Crystal & Symmetry & Case & Functional & Result \\
\hline
(010) ScAl5N6 surface & C2/m & 8.8 Å film & r²SCAN & mean NN distance 1.946 Å; slab thickness d between the centres of the outermost atoms 7.354 Å; minimum distance between any two atoms 1.929 Å \\
(11-20) ordered Ga0.6Al0.4Sb surface & R3m & 6.6 Å film & GGA-PBE & mean NN distance 2.689 Å; slab thickness d between the centres of the outermost atoms 4.931 Å; minimum distance between any two atoms 2.675 Å \\
(11-20) NiAg surface & P-6m2 & 5.4 Å film & r²SCAN & mean NN distance 2.457 Å; slab thickness d between the centres of the outermost atoms 4.306 Å; minimum distance between any two atoms 2.309 Å \\
(11-20) In5N2P3 surface & R3m & 7.8 Å film & r²SCAN & mean NN distance 2.278 Å; slab thickness d between the centres of the outermost atoms 6.942 Å; minimum distance between any two atoms 2.077 Å \\
Nb2AsP & Imm2 & (010) surface, 6.8 Å film & GGA-PBEsol & mean NN distance 2.493 Å; slab thickness d between the centres of the outermost atoms 5.542 Å; minimum distance between any two atoms 2.451 Å \\
TaC & - & slab cut parallel to the (001) plane, about 11 Å thick, with Ti for the outermost Ta & GGA-PBE & mean NN distance 2.159 Å; distance between the outermost atomic planes 8.885 Å; distance from a substituent to the closest unsubstituted atom of the slab 2.083 Å \\
NbAs & I41md & (110) surface, 7.3 Å film & DFT-LDA & mean NN distance 2.520 Å; slab thickness d between the centres of the outermost atoms 6.288 Å; minimum distance between any two atoms 2.450 Å \\
(100) Sc5GaN6 surface & C2/m & 13.5 Å film & GGA-PBE & mean NN distance 2.189 Å; slab thickness d between the centres of the outermost atoms 11.17 Å; minimum distance between any two atoms 2.162 Å \\
(100) B27 TiSi surface & - & 6.5 Å film & GGA-PBE & mean NN distance 2.448 Å; slab thickness d between the centres of the outermost atoms 4.841 Å; minimum distance between any two atoms 2.382 Å \\
In2AsSb & Pmn21 & (100) surface, 6.8 Å film & GGA-PBE & mean NN distance 2.717 Å; slab thickness d between the centres of the outermost atoms 5.239 Å; minimum distance between any two atoms 2.652 Å \\
(101) La2O2Te surface & I4/mmm & 3.9 Å film & GGA-PBE & mean NN distance 2.442 Å; slab thickness d between the centres of the outermost atoms 2.045 Å; minimum distance between any two atoms 2.249 Å \\
(010) Hf3SiO8 surface & Cmmm & 9.9 Å film & GGA-PBEsol & mean NN distance 1.872 Å; slab thickness d between the centres of the outermost atoms 9.281 Å; minimum distance between any two atoms 1.694 Å \\
(010) ordered Hf0.5Ti0.5Si surface & P21/m & 7.4 Å film & GGA-PBE & mean NN distance 2.506 Å; slab thickness d between the centres of the outermost atoms 5.780 Å; minimum distance between any two atoms 2.384 Å \\
ordered GaTe0.5Se0.5 & P-3m1 & free-standing 2D crystal, 3 layers & PBE+D3(BJ) & mean NN distance 2.513 Å; distance between the outermost atomic planes 21.17 Å; average layer-to-layer distance 8.131 Å \\
HfZr2S6 & P-3m1 & (11-20) surface, 7.0 Å film & DFT-LDA & mean NN distance 2.447 Å; slab thickness d between the centres of the outermost atoms 6.499 Å; minimum distance between any two atoms 2.404 Å \\
(100) AgCoAl surface & I4mm & 8.7 Å film & GGA-PBEsol & mean NN distance 2.457 Å; slab thickness d between the centres of the outermost atoms 7.825 Å; minimum distance between any two atoms 2.287 Å \\
(100) SrSnP surface & P4/nmm & 8.6 Å film & GGA-PBEsol & mean NN distance 2.622 Å; slab thickness d between the centres of the outermost atoms 6.413 Å; minimum distance between any two atoms 2.395 Å \\
(010) BaSrBi surface & Imm2 & 8.0 Å film & GGA-PBE & mean NN distance 3.529 Å; slab thickness d between the centres of the outermost atoms 6.495 Å; minimum distance between any two atoms 3.349 Å \\
(001) LiInO2 surface & I41/amd & 7.0 Å film & GGA-PBEsol & mean NN distance 2.171 Å; slab thickness d between the centres of the outermost atoms 4.698 Å; minimum distance between any two atoms 2.170 Å \\
(110) Cs2SiF6 surface & Fm-3m & 12.5 Å film & GGA-PBEsol & mean NN distance 2.017 Å; slab thickness d between the centres of the outermost atoms 11.64 Å; minimum distance between any two atoms 1.700 Å \\
(10-10) Au2CuSn3 surface & P-3m1 & 7.4 Å film & GGA-PBEsol & mean NN distance 2.663 Å; slab thickness d between the centres of the outermost atoms 5.963 Å; minimum distance between any two atoms 2.599 Å \\
(110) AgSe surface & F-43m & 10.5 Å film & GGA-PBE & mean NN distance 2.543 Å; slab thickness d between the centres of the outermost atoms 8.871 Å; minimum distance between any two atoms 2.523 Å \\
chalcopyrite AgGaS2 & I-42d & (110) surface, 10.2 Å film & GGA-PBE & mean NN distance 2.330 Å; slab thickness d between the centres of the outermost atoms 9.217 Å; minimum distance between any two atoms 2.187 Å \\
3R-MoS2 & - & free-standing 2D crystal, 2 layers & PBE+D3(BJ) & mean NN distance 2.400 Å; distance between the outermost atomic planes 9.153 Å; average layer-to-layer distance 6.020 Å \\
ordered GeS0.5Se0.5 & Pmc21 & free-standing 2D crystal, 2 layers & rev-vdW-DF2 & mean NN distance 2.480 Å; distance between the outermost atomic planes 7.998 Å; average layer-to-layer distance 5.372 Å \\
(010) Cd2ZnSSe2 surface & Cm & 4.2 Å film & GGA-PBE & mean NN distance 2.402 Å; slab thickness d between the centres of the outermost atoms 2.664 Å; minimum distance between any two atoms 2.292 Å \\
(10-10) TiCrSe2 surface & P-3m1 & 9.5 Å film & GGA-PBE & mean NN distance 2.549 Å; slab thickness d between the centres of the outermost atoms 8.450 Å; minimum distance between any two atoms 2.442 Å \\
SrAlGe & P-6m2 & (11-20) surface, 10.8 Å film & GGA-PBE & mean NN distance 2.798 Å; slab thickness d between the centres of the outermost atoms 9.111 Å; minimum distance between any two atoms 2.476 Å \\
1T-SnSSe & - & free-standing 2D crystal, 2 layers & r2SCAN+D3(BJ) & mean NN distance 2.627 Å; distance between the outermost atomic planes 9.139 Å; average layer-to-layer distance 6.099 Å \\
Ni3TeP3Cl3 & R3 & sheet, 2 layers & PBE+D3(BJ) & mean NN distance 2.251 Å; distance between the outermost atomic planes 11.10 Å; average layer-to-layer distance 6.591 Å \\
Sn3S4Se2 & Cm & free-standing 2D crystal, 1 layer & PBE+D3(BJ) & mean NN distance 2.614 Å; distance between the outermost atomic planes 3.134 Å; lattice parameter a 3.719 Å; cell length b 19.30 Å \\
TiS & P-6m2 & (11-20) surface, 8.1 Å film & GGA-PBEsol & mean NN distance 2.402 Å; slab thickness d between the centres of the outermost atoms 6.745 Å; minimum distance between any two atoms 2.377 Å \\